GaAu<sub>2</sub>Mg<sub>8</sub> (Immm, No. 71) | DFT (r2SCAN) | R at λ = 450 nm: 73 % | R at λ = 550 nm: 72 % | R at λ = 633 nm: 68 % | R at λ = 650 nm: 67 %
CoLi<sub>4</sub>H<sub>6</sub> (P4/mnc, No. 128) | DFT (r2SCAN) | R at λ = 450 nm: 7 % | R at λ = 550 nm: 3 % | R at λ = 633 nm: 28 % | R at λ = 650 nm: 37 %
PtLi<sub>2</sub>P<sub>2</sub> (P4/mbm, No. 127) | DFT (r2SCAN) | R at λ = 450 nm: 30 % | R at λ = 550 nm: 26 % | R at λ = 633 nm: 22 % | R at λ = 650 nm: 22 %
Hf2CoNi (P4/mmm) | DFT (r2SCAN) | R at λ = 450 nm: 41 % | R at λ = 550 nm: 46 % | R at λ = 633 nm: 48 % | R at λ = 650 nm: 48 %
BiLa<sub>4</sub>Sb<sub>2</sub>Te (P2/m, No. 10) | r2SCAN+rVV10 | R at λ = 450 nm: 35 % | R at λ = 550 nm: 37 % | R at λ = 633 nm: 36 % | R at λ = 650 nm: 35 %
Al (R-3m, No. 166) | DFT (r2SCAN) | R at λ = 450 nm: 93 % | R at λ = 550 nm: 93 % | R at λ = 633 nm: 93 % | R at λ = 650 nm: 93 %
Ga<sub>4</sub>Sr<sub>5</sub> (C2/m, No. 12) | DFT (r2SCAN) | R at λ = 450 nm: 46 % | R at λ = 550 nm: 49 % | R at λ = 633 nm: 53 % | R at λ = 650 nm: 53 %
NbSrO<sub>3</sub> (R-3c, No. 167) | DFT (r2SCAN) | R at λ = 450 nm: 4 % | R at λ = 550 nm: 15 % | R at λ = 633 nm: 75 % | R at λ = 650 nm: 78 %
Bi<sub>3</sub>InPt<sub>4</sub>Ba<sub>2</sub> (P-4m2, No. 115) | r2SCAN+rVV10 | R at λ = 450 nm: 41 % | R at λ = 550 nm: 51 % | R at λ = 633 nm: 60 % | R at λ = 650 nm: 59 %
Al<sub>4</sub>InZn<sub>3</sub>Ca<sub>2</sub> (P-4m2, No. 115) | DFT (r2SCAN) | R at λ = 450 nm: 60 % | R at λ = 550 nm: 58 % | R at λ = 633 nm: 56 % | R at λ = 650 nm: 55 %
SrCa5Ga6 (Cmmm) | DFT (r2SCAN) | R at λ = 450 nm: 54 % | R at λ = 550 nm: 63 % | R at λ = 633 nm: 71 % | R at λ = 650 nm: 71 %
GaPdSr (P6<sub>3</sub>/mmc, No. 194) | DFT (r2SCAN) | R at λ = 450 nm: 61 % | R at λ = 550 nm: 64 % | R at λ = 633 nm: 60 % | R at λ = 650 nm: 60 %
Ir<sub>2</sub>RhTa (P4/mmm, No. 123) | DFT (r2SCAN) | R at λ = 450 nm: 60 % | R at λ = 550 nm: 60 % | R at λ = 633 nm: 55 % | R at λ = 650 nm: 54 %
Pa<sub>2</sub>O<sub>2</sub>Se (P-3m1, No. 164) | DFT (r2SCAN) | R at λ = 450 nm: 39 % | R at λ = 550 nm: 36 % | R at λ = 633 nm: 50 % | R at λ = 650 nm: 51 %
La8Si5Bi (I-4) | DFT (r2SCAN) | R at λ = 450 nm: 44 % | R at λ = 550 nm: 43 % | R at λ = 633 nm: 43 % | R at λ = 650 nm: 44 %
Fe<sub>4</sub>NbSc (F-43m, No. 216) | DFT (r2SCAN) | R at λ = 450 nm: 55 % | R at λ = 550 nm: 59 % | R at λ = 633 nm: 62 % | R at λ = 650 nm: 62 %
Ga<sub>6</sub>CuPd<sub>5</sub> (Cmmm, No. 65) | DFT (r2SCAN) | R at λ = 450 nm: 51 % | R at λ = 550 nm: 59 % | R at λ = 633 nm: 62 % | R at λ = 650 nm: 63 %
Ba2NiRuGa6 (R-3m) | DFT (r2SCAN) | R at λ = 450 nm: 54 % | R at λ = 550 nm: 47 % | R at λ = 633 nm: 49 % | R at λ = 650 nm: 50 %
ZnCu<sub>3</sub>Y<sub>2</sub> (Cm, No. 8) | DFT (r2SCAN) | R at λ = 450 nm: 45 % | R at λ = 550 nm: 62 % | R at λ = 633 nm: 70 % | R at λ = 650 nm: 70 %
Sr2PdPt (P4/mmm) | DFT (r2SCAN) | R at λ = 450 nm: 50 % | R at λ = 550 nm: 55 % | R at λ = 633 nm: 59 % | R at λ = 650 nm: 60 %
AlAu<sub>5</sub>Mg<sub>2</sub> (Pbam, No. 55) | DFT (r2SCAN) | R at λ = 450 nm: 73 % | R at λ = 550 nm: 78 % | R at λ = 633 nm: 80 % | R at λ = 650 nm: 80 %
Ir<sub>2</sub>Y (P6<sub>3</sub>/mmc, No. 194) | DFT (r2SCAN) | R at λ = 450 nm: 58 % | R at λ = 550 nm: 62 % | R at λ = 633 nm: 63 % | R at λ = 650 nm: 62 %
Ti<sub>9</sub>O<sub>2</sub>N<sub>4</sub> (P-3c1, No. 165) | DFT (r2SCAN) | R at λ = 450 nm: 47 % | R at λ = 550 nm: 49 % | R at λ = 633 nm: 49 % | R at λ = 650 nm: 49 %
Ru<sub>4</sub>La<sub>3</sub>Ge<sub>4</sub> (I-43m, No. 217) | DFT (r2SCAN) | R at λ = 450 nm: 49 % | R at λ = 550 nm: 48 % | R at λ = 633 nm: 51 % | R at λ = 650 nm: 50 %